Computed values

Calculations on interstitially incorporated Zn in amorphous La2Si2O7 (q = +1 e, Fermi level in mid-gap, arithmetic mean over the global-minimum sites of the cells) with DD-PBE0 on r²SCAN geometries (remark: not checked against measurements; a learned potential made the glass; charge or spin leaves the guest in some cells) yield a solution energy (atomic Zn reference) of -0.42 eV.
Calculations on one Ar atom in MgSiO3 in non-crystalline form (lowest-energy site in one cell, centered 2.56 Å from the nearest atom of the pristine glass, shortest contact Ar–Mg 2.56 Å) with r²SCAN+rVV10 (remark: not checked against measurements; a learned potential made the glass; bonds of the glass change) yield a binding energy of the dissolved species in the host (free gas as zero, negative if bound) of 0.26 eV and a zero-point energy (ZPE) contribution to the energy of solution of 0.03 eV.
Calculations on a Mn interstitial defect (Mn_i) in hexagonal vanadium aluminum carbide (#194) with optB86b-vdW on r²SCAN geometries (remark: not checked against measurements) yield a heat of solution of Mn from bulk manganese of 3.22 eV.
With RPBE on rescaled r²SCAN geometries, we obtain for an Ar interstitial defect (Ar_i) in trigonal Ni2Al3 (#164) (most stable site, Ar next to 4 Al and 1 Ni, host Al/Ni displaced off the lattice sites, Ar taken from Ar gas) (remark: not checked against measurements) a solution energy without ZPE correction of 6.58 eV and an energy of solution corrected for zero-point vibrations using r2SCAN frequencies of 6.62 eV.
Calculations on an extra W atom in hydrogenated amorphous silicon carbonitride (SiCN:H) with 39% H (charge +1, Fermi level at mid-gap, mean over cells' lowest sites) with DFT-r2SCAN (remark: not checked against measurements; the glass is a bond-switching model) yield an incorporation energy with respect to bulk W of 4.54 eV and a solution energy (atomic W reference) of -3.38 eV.
Calculations on a Sn-on-Si substitution (Sn_Si) in hexagonal palladium silicide (#189) (energetically preferred site among the inequivalent ones) with RPBE on r²SCAN geometries (remark: not checked against measurements) yield a defect formation energy of dissolved Sn, chemical potentials fixed by bulk Sn and bulk Si of 0.42 eV.
Calculations on an Ar interstitial defect (Ar_i) in tetragonal titanium aluminide (#123) (favoured position for Ar, neighbours 1 Al and 4 Ti, strong Al relaxation off the ideal lattice, isolated Ar atom as reference) with PBEsol on rescaled r²SCAN geometries (remark: not checked against measurements; run without spin, though r2SCAN would give the crystal moments) yield a solution energy without ZPE correction of 7.72 eV and an energy of solution corrected for zero-point vibrations using r2SCAN frequencies of 7.77 eV.
With PBEsol on r²SCAN geometries, we obtain for Ca on Ir's site in IrO2 (P42/mnm) (rich limits set by the pure elements or spontaneous vacancies, ignoring other compounds) (remark: not checked against measurements) a solution energy of Ca under Ir-rich conditions, relative to bulk Ca of -3.35 eV and a solution energy of Ca under O-rich conditions, relative to bulk Ca of -6.01 eV.
With r²SCAN+rVV10 on rescaled r²SCAN geometries, we obtain for a N interstitial defect (N_i) in hexagonal Ti2AlC (#194) (lowest-energy site, N coordinated by 3 Al and 2 Ti, relative to gas-phase N2) (remark: not checked against measurements) a solution energy without ZPE correction of -1.59 eV and an energy of solution corrected for zero-point vibrations using r2SCAN frequencies of -1.57 eV.
Calculations on Mn on N's site in TaN (P-6m2) with RPBE on r²SCAN geometries (remark: not checked against measurements) yield a Mn impurity formation energy, referenced to bulk Mn and N2 of 7.10 eV.
Calculations on B at a vacancy trap on the Mo sublattice of cubic trimolybdenum silicide (#223) (B coordinated by 2 Si and 6 Mo, vacancy formation energy included, B referenced to α-rhombohedral boron and removed Mo to elemental Mo) with RPBE on rescaled r²SCAN geometries (remark: not checked against measurements) yield a solution energy without ZPE correction of 2.15 eV.
With DFT-r2SCAN, we obtain for interstitially incorporated Ir in amorphous Ta3N5 (q = +3 e, Fermi level in mid-gap, arithmetic mean over the global-minimum sites of the cells) (remark: not checked against measurements; a learned potential made the glass) an incorporation energy with respect to bulk Ir of 0.06 eV and a solution energy (atomic Ir reference) of -7.04 eV.